First-principles data

r2SCAN+rVV10//rev-vdW-DF2 gives CH<sub>3</sub>OH* → CH<sub>3</sub>* + OH* on Mo(110) precovered with 7.1 F atoms/nm² (slab cell with a surface area of 1.12 nm²) (remark: the same calculation in rev-vdW-DF2 missed its lab check on clean surfaces' barriers; the layer rearranges into a higher form than its reference, and a lower one may exist; the barrier may be too high, as the path starts above the reactants' lowest state) a reverse activation barrier from the separately adsorbed products of 2.94 eV.